Simulation summary

Formula	Case	Method	Remark	Result
inward transport of atomic carbon at the CoSi2 (111) facet terminated by silicon	2.0 C atoms/nm², from its most stable site up to 2.58 Å deep to that 2.58 to 5.16 Å deep	r²SCAN+rVV10 on rescaled rev-vdW-DF2 geometries	not checked against measurements; the thin clean slab is slightly more stable with its upper planes slid; the saddle leads to a state with a displaced host atom	overall energy barrier without zero-point correction 1.75 eV
gas-phase dissociative ionization e⁻ + pyrazole → C3H3N2 (SMILES C1=C[N]N=C1) + H⁺ + 2 e⁻	-	r²SCAN-D4//ωB97X-D3(BJ)	-	minimum energy thermochemically required for the reaction at 0 K 18.16 eV